1. InZrN (space group P3m1): DFT-r2SCAN total magnetic moment per atom 0.0 μB/atom
2. Be2SiO4 (space group Pmn21), temperature: 300: Boltzmann equation in PET-MAD, on a structure that the potential relaxed and DFT didn't coherence (tunnelling) conductivity normalised to total κL at 300 K (BTE, MLIP force constants) 0.37 %, fractional four-phonon scattering rate Γ4/Γ_tot of heat-carrying phonons at 300 K from the Boltzmann transport equation (BTE) using an ML interatomic potential 2.0 %, mean free path above which phonons carry half of the heat at 300 K (Boltzmann transport, machine-learned potential) 144.8 nm, a-axis lattice thermal conductivity at 300 K (BTE, machine-learned potential) 61.04 W/(m·K), κph,b (300 K, MLIP + BTE) 79.06 W/(m·K), κL along c at 300 K (MLIP-BTE) 95.15 W/(m·K)
3. SrTiNb2N5 (space group C2/m): DFT-r2SCAN V/N 13 Å3/atom
4. KNaRu2O6 (space group P4/mmm), (201) face: DFT-r2SCAN ionization potential 4.7 eV
5. PtGaSi2 (space group I4/mmm): DFT-r2SCAN density 7.69 g/cc, formation energy ΔEcp relative to the most competing phases 304 meV/atom, cohesive energy Ec 4.59 eV atom⁻¹, electronic density of states at the Fermi level N(EF) 0.40 per eV per atom
6. ZnGaMoO4 (space group R3m), start: HSE06: spin-polarised G0W0@HSE06 separation between the conduction band edge and the lowest unoccupied d level in G₀W₀ starting from HSE06 1.81 eV
7. BaSrPrSbO6 (space group F-43m): DFT-r2SCAN density 6.12 g/cc, formation energy ΔEcp relative to the most competing phases 54 meV/atom
8. CoTi2N2 (space group P4/nmm), double counting: fixed, bands: r2scan, kelvin: 600: r²SCAN+DMFT at 600 K with a fixed double counting, paramagnetic PM-state E_gap (DMFT) 0.0 eV, maximum single-axis long-lived local moment of the paramagnetic phase from DMFT 1.08 μB, max. local √⟨m_z²⟩ (DMFT) 1.66 μB
9. In2Se3 (space group Imm2), no spin: r²SCAN+rVV10 E_form -0.7 eV atom⁻¹; vs experiment: In2Se3 (SOL-A): formation enthalpy -78 kcal/mol, or -0.676 eV/atom (298 K)
10. Fr2HgO2 (space group I4/mmm): the RPA on formation and cohesion (on r²SCAN's orbitals) ΔEf^RPA -1.12 eV atom⁻¹
11. CrTi3Se6S2 (space group C2/m), orbitals: Cr S Se Ti: r²SCAN+rVV10 computed band gap of the free-standing monolayer 0.00 eV
12. FeCuAsI (space group P4/nmm): r²SCAN+rVV10 largest site-resolved magnetic moment 3.25 μB, magnetic polarization J 0.00 T, magnitude of the spin polarization at the Fermi level 0.00 %, lowest energy among non-FM spin configurations, referenced to FM -225 meV per magnetic atom
13. SrCoO2F (space group P21/m): r²SCAN+U E_form -2.5 eV atom⁻¹
14. Be3Bi2P4 (space group P-1): r²SCAN+rVV10 density 5.30 g/cc, formation energy ΔEcp relative to the most competing phases 72 meV/atom, cohesive energy Ec 3.66 eV atom⁻¹, electronic density of states at the Fermi level N(EF) 0.04 per eV per atom
15. LiBa3RuO6 (space group R-3c): DFT-r2SCAN V/N 16 Å3/atom
16. TaRhCu (space group Pnma): DFT-r2SCAN density 13.23 g/cc, formation energy ΔEcp relative to the most competing phases 6 meV/atom, cohesive energy Ec 6.12 eV atom⁻¹, electronic density of states at the Fermi level N(EF) 0.29 per eV per atom
17. Gd2UO6 (space group Immm): DFT-HSE06 computed direct gap Eg^dir 3.12 eV
18. CsSmSe2 (space group R-3m): r²SCAN+rVV10 E_form -2.0 eV atom⁻¹
19. Cu4FeGaRh4O11 (space group P3m1): r²SCAN+U bulk modulus 187 GPa
20. Y2CuFeO5 (space group Pnma): r²SCAN+U total magnetic moment per atom 0.0 μB/atom
21. MoMn5C3 (space group Cm): DFT-r2SCAN bulk modulus 168 GPa
22. Pd3H2 (space group P-3m1): DFT-r2SCAN V/N 10 Å3/atom
23. MnIrPt (space group P4mm): DFT-r2SCAN E_form -0.4 eV atom⁻¹
24. Ni2WO6 (space group P-1): r²SCAN+U total magnetic moment per atom 0.2 μB/atom
25. GaZrO4 (space group P-1): DFT-r2SCAN largest site-resolved magnetic moment 0.56 μB, magnetic polarization J 0.00 T, lowest energy among non-FM spin configurations, referenced to FM -10 meV per magnetic atom
26. Mg2TcO4 (space group Imm2), (001) face: DFT-r2SCAN surface energy 1.3 J m⁻²
27. K8Os3TaNb4O24 (space group P4/mmm): DFT-r2SCAN E_form -2.3 eV atom⁻¹
28. Co7Si (space group Fm-3m): DFT-r2SCAN total magnetic moment per atom 1.4 μB/atom
29. In2C (space group P-3): DFT-r2SCAN E_form 0.0 eV atom⁻¹
30. TaN2 (space group C2/m): DFT-r2SCAN V/N 15 Å3/atom
31. Ni5Fe6TiO16 (space group P2/m): DFT-r2SCAN shear modulus μ 71 GPa, Young's modulus 191 GPa
32. Ba5(BO3)3Cl (space group C2221): DFT-r2SCAN E_form -3.0 eV atom⁻¹